tetragonal CsKSe [P4/nmm, tetragonal] was studied in SevenNet-0 (machine-learned potential), where its minimum optical phonon frequency ω_min at the Γ point (imaginary modes negative) equals 30.66 cm^-1. triclinic C20H10N2 [P-1, triclinic] (at p = 1.5 GPa) was studied in PET-OMAD-S+D3(BJ) (machine-learned potential), where its minimum optical phonon frequency ω_min at the Γ point (imaginary modes negative) equals 52.52 cm^-1. Within r2SCAN+D3(BJ), triclinic C3H20Cl2N2O5Pt [P-1, triclinic] (at p = 1.5 GPa) is found to have a minimum optical phonon frequency ω_min at the Γ point (imaginary modes negative) of -111.0 cm^-1. Within PET-MAD-S 1.6 (machine-learned potential), monoclinic SbAs3S4Te2 [Cm, monoclinic] is found to have a minimum optical phonon frequency ω_min at the Γ point (imaginary modes negative) of 23.82 cm^-1. Within PET-OMAD-S (machine-learned potential), trigonal Ti4W5 [P-3m1, trigonal] is found to have a minimum optical phonon frequency ω_min at the Γ point (imaginary modes negative) of 60.62 cm^-1. Within PBEsol, tetragonal MgPd5Zn2 [I4/mmm, tetragonal] is found to have a minimum optical phonon frequency ω_min at the Γ point (imaginary modes negative) of 113.7 cm^-1. Within PET-OMat-S+D3(BJ) (machine-learned potential), monoclinic ordered In0.5Ga0.5Cl3 [C2, monoclinic] is found to have a minimum optical phonon frequency ω_min at the Γ point (imaginary modes negative) of 66.86 cm^-1. Within r2SCAN, InCdTiCl6 [P312] is found to have a minimum optical phonon frequency ω_min at the Γ point (imaginary modes negative) of 36.94 cm^-1. Within r2SCAN, trigonal CoRhAl [P3m1, trigonal] (remark: doubtful) is found to have a minimum optical phonon frequency ω_min at the Γ point (imaginary modes negative) of 74.16 cm^-1. Within EAM (force field), Ta4Mo3 [R3m] is found to have a minimum optical phonon frequency ω_min at the Γ point (imaginary modes negative) of 104.0 cm^-1. rhombohedral HfPd4Al3 [R-3m, rhombohedral] was studied in PET-OMAD-S (machine-learned potential), where its minimum optical phonon frequency ω_min at the Γ point (imaginary modes negative) equals 75.73 cm^-1. Cd5Zn2STe6 [Cm] was studied in PET-OMat-S+D3(BJ) (machine-learned potential), where its minimum optical phonon frequency ω_min at the Γ point (imaginary modes negative) equals 26.74 cm^-1. Within r2SCAN, hexagonal Fe4InGaN2 [P-6m2, hexagonal] (remark: doubtful) is found to have a minimum optical phonon frequency ω_min at the Γ point (imaginary modes negative) of 62.17 cm^-1. Within PET-OMat-S (machine-learned potential), SrLi2Cu [Cmcm] is found to have a minimum optical phonon frequency ω_min at the Γ point (imaginary modes negative) of 53.46 cm^-1. Within PET-OMat-S (machine-learned potential), tetragonal Ba2VO4 [I4/mmm, tetragonal] is found to have a minimum optical phonon frequency ω_min at the Γ point (imaginary modes negative) of 95.16 cm^-1. HfZrIr2Co2Cd2 [P-4m2] was studied in r2SCAN, where its minimum optical phonon frequency ω_min at the Γ point (imaginary modes negative) equals 67.32 cm^-1. Within PET-OMat-S (machine-learned potential), trigonal Hf2RhCu3Al2 [P3m1, trigonal] is found to have a minimum optical phonon frequency ω_min at the Γ point (imaginary modes negative) of 91.50 cm^-1. Within PET-OMat-S (machine-learned potential), tetragonal Nb2Mn [I4/mmm, tetragonal] is found to have a minimum optical phonon frequency ω_min at the Γ point (imaginary modes negative) of 180.6 cm^-1. Within EAM (force field), orthorhombic Co2Au6Ni [Fmmm, orthorhombic] is found to have a minimum optical phonon frequency ω_min at the Γ point (imaginary modes negative) of 68.13 cm^-1. Within PET-OMat-S (machine-learned potential), trigonal BaLa2Se3 [P-3m1, trigonal] is found to have a minimum optical phonon frequency ω_min at the Γ point (imaginary modes negative) of 70.26 cm^-1. Within PET-OMAD-S (machine-learned potential), triclinic SrC2 [P-1, triclinic] is found to have a minimum optical phonon frequency ω_min at the Γ point (imaginary modes negative) of 210.2 cm^-1. Within Stillinger-Weber (force field), monoclinic Hg2Zn4SSe5 [Cm, monoclinic] is found to have a minimum optical phonon frequency ω_min at the Γ point (imaginary modes negative) of 51.17 cm^-1. Within MACE-MPA-0 (machine-learned potential), tetragonal FeNi4Zn2Sn [P4/mmm, tetragonal] (remark: not the ground state; doubtful: it relaxed to a cell whose proportions differ from the given one's by over 8%) is found to have a minimum optical phonon frequency ω_min at the Γ point (imaginary modes negative) of 111.4 cm^-1. monoclinic IrCo2Ni8 [C2/m, monoclinic] was studied in PET-OMat-S (machine-learned potential), where its minimum optical phonon frequency ω_min at the Γ point (imaginary modes negative) equals 127.6 cm^-1.